Relaxed structures from a DFT study of the reaction Ta(NMe2)5 → Ta(NMe2)4* + NMe2* (dissociative adsorption) on bare W(110)

They can include metastable forms and reference structures, such as a clean host or a free molecule. Learned potentials proposed many of the starting structures, and made any amorphous part.

A slab (C10H30N5TaW64), relaxed in r2SCAN+rVV10 with the first 32 atoms held:
110
Lattice="10.9511 0 0 -3.6504 10.3248 0 0 0 27.5" pbc="T T F"
W 0.913 1.291 6
W 3.65 1.291 6
W 6.388 1.291 6
W 9.126 1.291 6
W 0 3.872 6
W 2.738 3.872 6
W 5.475 3.872 6
W 8.213 3.872 6
W -0.913 6.453 6
W 1.825 6.453 6
W 4.563 6.453 6
W 7.301 6.453 6
W -1.825 9.034 6
W 0.913 9.034 6
W 3.65 9.034 6
W 6.388 9.034 6
W 0 0 8.235
W 2.738 0 8.235
W 5.476 0 8.235
W 8.213 0 8.235
W -0.913 2.581 8.235
W 1.825 2.581 8.235
W 4.563 2.581 8.235
W 7.301 2.581 8.235
W -1.825 5.162 8.235
W 0.913 5.162 8.235
W 3.65 5.162 8.235
W 6.388 5.162 8.235
W -2.738 7.744 8.235
W 0 7.744 8.235
W 2.738 7.744 8.235
W 5.475 7.744 8.235
W -1.833 9.023 10.448
W 0.919 1.284 10.474
W 3.653 1.279 10.499
W 6.366 1.298 10.502
W 9.117 1.295 10.468
W 0.019 3.862 10.486
W 2.757 3.856 10.49
W 5.471 3.866 10.467
W 8.222 3.874 10.467
W -0.91 6.445 10.467
W 1.827 6.447 10.477
W 4.558 6.467 10.461
W 7.301 6.45 10.471
W 0.915 9.036 10.479
W 6.381 9.04 10.471
W 3.625 9.051 10.486
W 0.016 0 12.599
W 8.231 0.005 12.64
W 7.334 2.612 12.624
W 10.024 2.596 12.621
W 0.893 5.147 12.635
W -1.813 5.164 12.637
W 3.63 5.186 12.615
W 6.411 5.191 12.575
W -0.002 7.712 12.608
W 2.736 7.712 12.645
W -2.74 7.762 12.617
W 5.484 7.752 12.61
W -0.898 10.293 12.65
W 5.457 0 12.844
W 1.817 2.553 12.785
W 4.59 2.592 12.781
H 4.76 9.58 14.57
H 3.623 4.906 14.678
H 3.03 7.653 14.778
H -0.524 8.248 14.781
N 2.618 9.775 14.779
N 4.729 3.073 14.928
H 6.858 3.207 14.874
H 5.428 5.078 14.852
H 0.264 0.668 14.969
H 7.772 0.925 15.008
H -0.602 2.266 14.961
N 1.522 2.391 15.036
Ta 3.336 1.232 15.116
H -2.275 8.187 15.1
C 4.543 4.49 15.162
C 3.939 10.184 15.153
H 1.36 8.156 15.28
C 2.401 8.455 15.315
C 0.267 1.693 15.356
C 6.043 2.773 15.509
C -1.289 8.484 15.535
H 6.175 1.707 15.625
H 0.546 4.187 15.559
H 2.299 4.267 15.681
C 1.447 3.626 15.843
N -1.224 9.868 15.904
H 4.391 4.741 16.226
H 4.207 9.912 16.183
H 2.776 8.362 16.344
H 0.108 1.64 16.441
H -1.113 7.821 16.398
H 6.165 3.253 16.487
H 1.384 3.38 16.912
N 4.123 1.261 17.034
H -2.988 9.695 17.056
H 0.823 9.522 17.201
C -1.935 9.988 17.176
H 3.826 3.311 17.404
H 1.75 0.683 17.558
C 4.649 0.121 17.75
H 5.738 0.226 17.898
C 4.185 2.413 17.902
H -1.504 9.325 17.938
H 5.2 2.61 18.284
H 4.205 0.024 18.753
H 3.549 2.256 18.789

A slab (C10H30N5TaW64), relaxed in r2SCAN+rVV10 with the first 32 atoms held:
110
Lattice="10.9511 0 0 -3.6504 10.3248 0 0 0 27.5" pbc="T T F"
W 0.913 1.291 6
W 3.65 1.291 6
W 6.388 1.291 6
W 9.126 1.291 6
W 0 3.872 6
W 2.738 3.872 6
W 5.475 3.872 6
W 8.213 3.872 6
W -0.913 6.453 6
W 1.825 6.453 6
W 4.563 6.453 6
W 7.301 6.453 6
W -1.825 9.034 6
W 0.913 9.034 6
W 3.65 9.034 6
W 6.388 9.034 6
W 0 0 8.235
W 2.738 0 8.235
W 5.476 0 8.235
W 8.213 0 8.235
W -0.913 2.581 8.235
W 1.825 2.581 8.235
W 4.563 2.581 8.235
W 7.301 2.581 8.235
W -1.825 5.162 8.235
W 0.913 5.162 8.235
W 3.65 5.162 8.235
W 6.388 5.162 8.235
W -2.738 7.744 8.235
W 0 7.744 8.235
W 2.738 7.744 8.235
W 5.475 7.744 8.235
W 0.894 1.289 10.456
W 3.645 1.288 10.471
W 6.369 1.306 10.483
W 9.098 1.313 10.485
W 0 3.872 10.474
W 2.758 3.855 10.484
W 5.476 3.872 10.501
W 8.194 3.889 10.484
W 1.853 6.43 10.484
W 4.582 6.438 10.483
W -0.894 6.455 10.456
W 7.307 6.456 10.47
W -1.825 9.034 10.473
W 0.922 9.022 10.467
W 3.65 9.034 10.462
W 6.379 9.047 10.468
W 8.22 0.002 12.627
W 10.935 0.007 12.622
W 1.769 2.581 12.613
W 10.032 2.58 12.632
W -1.77 5.163 12.612
W 0.92 5.164 12.632
W 0.016 7.736 12.621
W 2.731 7.74 12.627
W -2.722 7.779 12.587
W 5.487 7.792 12.59
W -0.929 10.289 12.587
W 1.814 10.275 12.59
W 4.53 2.517 12.766
W 7.258 2.625 12.815
W 3.693 5.119 12.814
W 6.421 5.225 12.762
H 2.036 2.851 14.58
H 8.911 4.896 14.579
H 8.191 0.33 14.766
H 6.368 0.383 14.789
H 2.304 1.031 14.782
H -2.308 6.716 14.782
H 2.778 7.414 14.767
H 4.601 7.355 14.788
N 7.353 2.281 14.985
Ta 5.475 3.874 15.004
N 3.611 5.46 14.987
C 2.593 2.043 15.126
N 4.025 2.234 15.131
N 6.925 5.511 15.141
C 8.356 5.703 15.127
C 7.27 0.839 15.192
C 3.697 6.902 15.192
H 9.437 2.099 15.337
H 1.528 5.651 15.348
H 4.444 0.18 15.549
H 6.51 7.562 15.573
C 8.557 2.611 15.767
H 8.763 3.664 15.802
H 2.197 4.081 15.806
C 2.408 5.134 15.773
C 4.471 1.159 16.047
H 2.153 2.116 16.137
H 8.802 5.631 16.136
C 6.484 6.58 16.065
H 7.329 0.558 16.256
H 3.64 7.183 16.256
H 5.454 1.365 16.446
H 5.502 6.373 16.468
H 8.444 2.26 16.801
H 2.527 5.482 16.807
H 3.786 1.108 16.899
H 7.173 6.626 16.915
N 5.475 3.866 17.098
H 3.458 3.329 17.38
H 7.492 4.403 17.38
C 4.341 3.595 17.953
C 6.61 4.131 17.952
H 6.866 3.246 18.561
H 4.087 4.473 18.571
H 4.552 2.773 18.657
H 6.401 4.945 18.665

A slab (C10H30N5TaW64), relaxed in r2SCAN+rVV10 with the first 32 atoms held:
110
Lattice="10.9511 0 0 -3.6504 10.3248 0 0 0 27.5" pbc="T T F"
W 0.913 1.291 6
W 3.65 1.291 6
W 6.388 1.291 6
W 9.126 1.291 6
W 0 3.872 6
W 2.738 3.872 6
W 5.475 3.872 6
W 8.213 3.872 6
W -0.913 6.453 6
W 1.825 6.453 6
W 4.563 6.453 6
W 7.301 6.453 6
W -1.825 9.034 6
W 0.913 9.034 6
W 3.65 9.034 6
W 6.388 9.034 6
W 0 0 8.235
W 2.738 0 8.235
W 5.476 0 8.235
W 8.213 0 8.235
W -0.913 2.581 8.235
W 1.825 2.581 8.235
W 4.563 2.581 8.235
W 7.301 2.581 8.235
W -1.825 5.162 8.235
W 0.913 5.162 8.235
W 3.65 5.162 8.235
W 6.388 5.162 8.235
W -2.738 7.744 8.235
W 0 7.744 8.235
W 2.738 7.744 8.235
W 5.475 7.744 8.235
W 0.892 1.291 10.455
W 3.638 1.291 10.472
W 6.366 1.309 10.486
W 9.094 1.313 10.483
W 0 3.872 10.475
W 2.759 3.854 10.492
W 5.475 3.872 10.497
W 8.192 3.889 10.492
W 1.857 6.43 10.484
W 4.585 6.434 10.486
W -0.892 6.452 10.455
W 7.313 6.452 10.472
W -1.825 9.034 10.465
W 0.923 9.022 10.463
W 3.651 9.034 10.462
W 6.378 9.047 10.463
W 8.219 0.006 12.633
W 10.934 0.009 12.619
W 1.764 2.583 12.636
W 10.023 2.573 12.621
W -1.764 5.16 12.636
W 0.928 5.17 12.62
W 0.018 7.733 12.619
W 2.732 7.737 12.634
W -2.718 7.791 12.573
W 5.493 7.8 12.59
W -0.932 10.276 12.573
W 1.809 10.269 12.591
W 4.529 2.51 12.768
W 7.239 2.613 12.821
W 3.711 5.131 12.822
W 6.423 5.234 12.768
H 2.07 1.375 14.535
H 2.054 3.23 14.586
H 8.894 4.52 14.589
H -2.071 6.373 14.558
H 6.393 0.37 14.725
H 4.536 7.38 14.723
H 8.211 0.4 14.796
H 2.72 7.33 14.803
C 2.486 2.299 15.028
N 3.929 2.293 15.011
Ta 5.477 3.871 15.027
C 8.46 5.447 15.037
N 7.017 5.456 15.008
N 7.267 2.301 15.082
N 3.682 5.44 15.086
C 7.252 0.844 15.202
C 3.684 6.897 15.206
H 3.945 0.199 15.4
H 9.352 2.705 15.427
H 1.6 5.04 15.444
H 7.008 7.552 15.389
C 4.25 1.146 15.875
C 6.694 6.609 15.865
H 2.046 2.256 16.034
C 8.395 2.689 15.97
C 2.561 5.046 15.979
H 8.89 5.476 16.048
H 5.297 1.094 16.113
H 5.645 6.667 16.092
H 7.261 0.497 16.251
H 3.678 7.244 16.255
H 8.213 3.649 16.436
H 2.743 4.08 16.433
H 3.708 1.249 16.823
H 8.506 1.964 16.781
H 2.461 5.762 16.799
H 7.227 6.507 16.818
N 5.484 3.87 17.131
H 6.414 1.998 17.45
H 4.56 5.746 17.446
C 5.993 2.83 18.002
C 4.973 4.911 18.001
H 5.201 2.431 18.658
H 6.781 3.218 18.669
H 4.178 4.525 18.661
H 5.762 5.304 18.662

A slab (C10H30N5TaW64), relaxed in r2SCAN+rVV10 with the first 32 atoms held:
110
Lattice="10.9511 0 0 -3.6504 10.3248 0 0 0 27.5" pbc="T T F"
W 0.913 1.291 6
W 3.65 1.291 6
W 6.388 1.291 6
W 9.126 1.291 6
W 0 3.872 6
W 2.738 3.872 6
W 5.476 3.872 6
W 8.213 3.872 6
W -0.913 6.453 6
W 1.825 6.453 6
W 4.563 6.453 6
W 7.301 6.453 6
W -1.825 9.034 6
W 0.913 9.034 6
W 3.65 9.034 6
W 6.388 9.034 6
W 0 0 8.235
W 2.738 0 8.235
W 5.476 0 8.235
W 8.213 0 8.235
W -0.913 2.581 8.235
W 1.825 2.581 8.235
W 4.563 2.581 8.235
W 7.301 2.581 8.235
W -1.825 5.162 8.235
W 0.913 5.162 8.235
W 3.65 5.162 8.235
W 6.388 5.162 8.235
W -2.738 7.744 8.235
W 0 7.744 8.235
W 2.738 7.744 8.235
W 5.476 7.744 8.235
W 0.912 1.289 10.475
W 3.651 1.291 10.477
W 6.388 1.291 10.477
W 9.121 1.295 10.477
W 0.001 3.873 10.48
W 2.74 3.872 10.479
W 5.48 3.869 10.481
W 8.215 3.871 10.477
W -0.914 6.453 10.479
W 1.824 6.452 10.48
W 4.562 6.454 10.477
W 7.297 6.456 10.48
W -1.825 9.034 10.477
W 0.914 9.036 10.474
W 3.656 9.03 10.477
W 6.388 9.035 10.476
W 0.005 0.005 12.632
W 2.738 0 12.64
W 8.213 0 12.614
W -0.903 2.594 12.633
W 1.832 2.584 12.638
W 4.553 2.578 12.639
W -1.825 5.172 12.641
W 0.913 5.163 12.644
W 3.65 5.153 12.641
W 6.388 5.162 12.621
W -2.727 7.747 12.638
W -0.008 7.74 12.638
W 2.728 7.731 12.634
W 1.82 10.32 12.631
W 7.302 2.574 12.682
W 5.475 7.75 12.682
H 6.843 2.582 14.81
H 5.949 7.724 14.798
H 10.708 0.372 15.337
H -0.322 2.144 15.326
H 2.177 8.148 15.292
H 2.084 9.921 15.323
H 8.499 2.561 15.54
H 4.291 7.731 15.527
C 7.442 2.592 15.78
C 5.348 7.701 15.768
H 5.016 1.672 15.929
H 7.772 8.619 15.937
C -0.165 1.257 15.975
C 2.008 9.028 15.951
H 7.185 3.574 16.205
H 5.606 6.714 16.18
H 0.874 1.336 16.333
H 0.967 8.935 16.298
N 7.022 1.501 16.604
N 5.765 8.783 16.604
C 5.596 1.645 16.867
C 7.189 8.637 16.872
N 9.831 1.203 17.047
N 2.955 9.077 17.03
H 2.991 6.965 17.242
H -1.149 3.314 17.272
Ta 4.567 10.303 17.295
H 5.402 2.592 17.389
H 7.381 7.685 17.386
H 5.219 0.825 17.475
H 7.562 9.452 17.489
C 2.836 7.873 17.842
C 9.948 2.401 17.868
H -0.001 2.465 18.313
H 1.83 7.802 18.279
H 9.21 2.398 18.67
H 3.568 7.875 18.65
N 4.56 10.299 19.266
H 6.144 0.298 19.44
H 6.626 9.977 19.452
C 7.023 0.18 20.072
C 5.741 10.086 20.078
H 7.122 1.077 20.698
H 5.64 9.182 20.694
H 3.2 9.65 20.74
H 9.558 0.609 20.757

A slab (C10H30N5TaW64), relaxed in r2SCAN+rVV10 with the first 32 atoms held:
110
Lattice="10.9511 0 0 -3.6504 10.3248 0 0 0 27.5" pbc="T T F"
W 0.913 1.291 6
W 3.65 1.291 6
W 6.388 1.291 6
W 9.126 1.291 6
W 0 3.872 6
W 2.738 3.872 6
W 5.475 3.872 6
W 8.213 3.872 6
W -0.913 6.453 6
W 1.825 6.453 6
W 4.563 6.453 6
W 7.301 6.453 6
W -1.825 9.034 6
W 0.913 9.034 6
W 3.65 9.034 6
W 6.388 9.034 6
W 0 0 8.235
W 2.738 0 8.235
W 5.476 0 8.235
W 8.213 0 8.235
W -0.913 2.581 8.235
W 1.825 2.581 8.235
W 4.563 2.581 8.235
W 7.301 2.581 8.235
W -1.825 5.162 8.235
W 0.913 5.162 8.235
W 3.65 5.162 8.235
W 6.388 5.162 8.235
W -2.738 7.744 8.235
W 0 7.744 8.235
W 2.738 7.744 8.235
W 5.475 7.744 8.235
W 0.912 1.291 10.466
W 3.664 1.283 10.49
W 6.38 1.294 10.479
W 9.117 1.297 10.458
W 0.001 3.875 10.469
W 2.755 3.867 10.487
W 5.457 3.885 10.497
W 8.197 3.889 10.484
W -0.903 6.448 10.46
W 1.851 6.442 10.479
W 4.585 6.434 10.5
W 7.289 6.468 10.486
W -1.828 9.028 10.454
W 0.917 9.028 10.468
W 3.65 9.026 10.486
W 6.38 9.036 10.465
W 8.202 0.043 12.608
W 10.937 0.029 12.596
W -0.902 2.58 12.635
W 1.795 2.586 12.609
W 7.328 2.578 12.607
W -1.788 5.175 12.624
W 0.907 5.159 12.614
W 0.027 7.731 12.605
W -2.704 7.763 12.581
W 2.74 7.757 12.612
W -0.955 10.301 12.605
W 4.538 2.509 12.7
W 1.82 10.307 12.727
W 3.662 5.115 12.812
W 6.395 5.196 12.807
W 5.51 7.791 12.782
H 2.575 0.707 14.511
N 4.746 0.953 14.544
H 7.64 2.963 14.886
H 9.043 4.793 14.878
N 6.935 4.946 14.969
N 5.519 8.167 15.048
C 3.488 0.507 15.143
N 3.299 5.206 15.093
H 8.428 6.459 15.123
H 4.65 10.077 15.124
H 5.874 3.155 15.157
H 1.208 5.537 15.171
Ta 5.173 6.126 15.173
H 7.643 8.097 15.227
H 6.707 1.087 15.335
H 2.168 7.009 15.258
H 3.497 8.747 15.296
H 4.017 3.236 15.428
C 6.844 3.561 15.403
C 8.257 5.419 15.378
H 6.93 9.692 15.405
H 2.271 3.423 15.539
H -0.121 9.782 15.456
C 2.14 5.966 15.584
C 6.787 8.627 15.641
C 4.498 9.075 15.571
C 5.699 0.851 15.661
C 3.231 3.901 15.777
H 3.229 1.119 16.022
H 2.044 10.153 16.06
H 5.406 1.516 16.489
H 7.04 3.428 16.475
H 8.445 5.279 16.451
H 2.071 5.912 16.678
H 6.772 8.495 16.732
H 4.584 9.191 16.66
H 3.315 4.034 16.865
N 5.412 5.993 17.207
H 3.687 7.232 17.245
H 7.104 4.855 17.736
C 4.384 6.734 17.923
C 6.289 5.403 18.192
H 3.788 6.074 18.572
H 4.823 7.514 18.564
H 5.742 4.706 18.848
H 6.728 6.173 18.846

A slab (C10H30N5TaW64), relaxed in r2SCAN+rVV10 with the first 32 atoms held:
110
Lattice="10.9511 0 0 -3.6504 10.3248 0 0 0 27.5" pbc="T T F"
W 0.913 1.291 6
W 3.65 1.291 6
W 6.388 1.291 6
W 9.126 1.291 6
W 0 3.872 6
W 2.738 3.872 6
W 5.475 3.872 6
W 8.213 3.872 6
W -0.913 6.453 6
W 1.825 6.453 6
W 4.563 6.453 6
W 7.301 6.453 6
W -1.825 9.034 6
W 0.913 9.034 6
W 3.65 9.034 6
W 6.388 9.034 6
W 0 0 8.235
W 2.738 0 8.235
W 5.476 0 8.235
W 8.213 0 8.235
W -0.913 2.581 8.235
W 1.825 2.581 8.235
W 4.563 2.581 8.235
W 7.301 2.581 8.235
W -1.825 5.162 8.235
W 0.913 5.162 8.235
W 3.65 5.162 8.235
W 6.388 5.162 8.235
W -2.738 7.744 8.235
W 0 7.744 8.235
W 2.738 7.744 8.235
W 5.475 7.744 8.235
W 0.912 1.291 10.467
W 3.664 1.285 10.489
W 6.38 1.293 10.478
W 9.115 1.297 10.459
W 0.002 3.874 10.468
W 2.755 3.868 10.487
W 5.459 3.885 10.496
W 8.199 3.887 10.481
W -0.904 6.447 10.461
W 1.85 6.443 10.48
W 4.584 6.433 10.502
W 7.289 6.47 10.485
W -1.828 9.026 10.455
W 0.916 9.029 10.467
W 3.65 9.026 10.487
W 6.379 9.035 10.467
W 8.198 0.04 12.614
W 10.939 0.027 12.591
W -0.902 2.586 12.637
W 1.796 2.589 12.607
W 7.334 2.581 12.61
W -1.783 5.174 12.613
W 0.905 5.158 12.614
W 0.025 7.726 12.612
W -2.701 7.754 12.589
W 2.733 7.76 12.613
W -0.955 10.299 12.604
W 4.536 2.516 12.698
W 1.813 10.31 12.722
W 3.665 5.128 12.817
W 6.412 5.193 12.791
W 5.509 7.779 12.787
H 2.565 0.725 14.502
N 4.736 0.965 14.541
H 7.638 2.984 14.803
N 6.894 4.95 14.97
H 4.712 10.138 14.977
C 3.475 0.527 15.139
H 5.866 3.128 15.143
N 3.279 5.28 15.071
N 5.532 8.202 15.073
H 8.986 4.847 15.218
Ta 5.164 6.148 15.166
H 8.34 6.488 15.25
H 2.318 7.174 15.229
H 7.662 8.158 15.193
H 3.522 8.843 15.245
H 6.698 1.084 15.336
H 6.937 9.752 15.321
C 6.839 3.551 15.359
H 1.259 5.798 15.441
H 3.906 3.288 15.459
H 2.163 3.539 15.455
C 4.526 9.17 15.496
H -0.139 9.805 15.46
C 8.136 5.469 15.559
C 6.812 8.696 15.608
C 5.688 0.851 15.658
C 2.27 6.172 15.664
C 3.122 3.984 15.755
H 3.214 1.146 16.012
H 2.024 10.152 16.052
H 7.097 3.398 16.415
H 5.399 1.512 16.489
H 4.592 9.404 16.568
H 8.098 5.415 16.656
H 6.842 8.625 16.704
H 3.129 4.121 16.843
H 2.404 6.229 16.754
N 5.269 6.038 17.236
H 5.375 3.925 17.355
H 5.014 8.077 17.724
C 5.443 4.807 17.987
C 5.163 7.114 18.202
H 6.414 4.78 18.507
H 4.667 4.709 18.761
H 6.068 7.184 18.827
H 4.318 6.95 18.888

A slab (C10H30N5TaW64), relaxed in r2SCAN+rVV10 with the first 32 atoms held:
110
Lattice="10.9511 0 0 -3.6504 10.3248 0 0 0 27.5" pbc="T T F"
W 0.913 1.291 6
W 3.65 1.291 6
W 6.388 1.291 6
W 9.126 1.291 6
W 0 3.872 6
W 2.738 3.872 6
W 5.476 3.872 6
W 8.213 3.872 6
W -0.913 6.453 6
W 1.825 6.453 6
W 4.563 6.453 6
W 7.301 6.453 6
W -1.825 9.034 6
W 0.913 9.034 6
W 3.65 9.034 6
W 6.388 9.034 6
W 0 0 8.235
W 2.738 0 8.235
W 5.476 0 8.235
W 8.213 0 8.235
W -0.913 2.581 8.235
W 1.825 2.581 8.235
W 4.563 2.581 8.235
W 7.301 2.581 8.235
W -1.825 5.162 8.235
W 0.913 5.162 8.235
W 3.65 5.162 8.235
W 6.388 5.162 8.235
W -2.738 7.744 8.235
W 0 7.744 8.235
W 2.738 7.744 8.235
W 5.476 7.744 8.235
W 0.913 1.289 10.464
W 3.664 1.286 10.483
W 6.382 1.292 10.473
W 9.145 1.274 10.468
W -0.001 3.874 10.473
W 2.748 3.868 10.481
W 5.471 3.875 10.466
W 8.221 3.871 10.457
W -0.933 6.463 10.49
W 1.822 6.454 10.473
W 4.558 6.456 10.469
W 7.285 6.468 10.489
W -1.844 9.045 10.49
W 0.92 9.025 10.463
W 3.655 9.028 10.487
W 6.411 9.021 10.497
W 2.735 0.006 12.575
W -0.893 2.592 12.603
W 1.82 2.579 12.622
W 7.342 2.583 12.578
W -1.816 5.142 12.632
W 3.638 5.131 12.616
W 6.37 5.126 12.58
W 0.923 5.156 12.639
W 0.025 7.754 12.619
W 2.705 7.762 12.62
W 4.586 10.315 12.594
W 5.526 0.042 12.715
W 4.546 2.564 12.712
W 0.019 0.005 12.819
W 5.443 7.689 12.79
W 8.189 7.749 12.83
N 5.152 1.383 14.472
H 7.105 2.269 14.744
H 3.246 0.612 14.854
H -1.484 5.417 14.852
H -0.185 7.327 14.958
N -2.299 7.371 14.994
N 10.682 0.302 15.13
H 8.612 0.721 15.111
N 5.048 7.578 15.062
H 2.94 7.77 15.118
H 9.644 2.147 15.181
H 7.695 5.477 15.163
Ta 6.874 8.561 15.192
H -0.901 8.947 15.175
C 6.223 1.919 15.311
H 5.84 5.61 15.266
H 3.81 9.294 15.314
C 4.111 0.976 15.412
H 4.095 5.725 15.414
C 8.64 5.96 15.387
C -1.01 7.904 15.443
C 9.535 1.109 15.545
H 1.211 1.756 15.532
C 3.837 8.237 15.573
C 5.039 6.232 15.663
H 1.709 0.086 15.842
C 0.879 0.782 15.912
H 5.861 2.777 15.893
H 6.602 1.156 16.01
H 3.759 1.823 16.02
H 4.472 0.179 16.08
H 8.876 5.811 16.448
H -0.853 7.786 16.524
H 9.445 1.147 16.639
H 3.745 8.105 16.659
H 5.139 6.301 16.756
H 0.604 0.87 16.97
N 7.068 8.357 17.226
H 5.3 9.531 17.279
H -2.195 7.207 17.74
C 6.007 9.038 17.95
C 7.937 7.743 18.203
H 5.427 8.338 18.572
H 6.409 9.813 18.622
H 7.385 7.028 18.834
H -2.583 8.496 18.882
